According to r2SCAN meta-GGA, Ho3ScO6 in R-3 (remark: 4f moments left out) has a net magnetic moment of 0.00 μB/atom.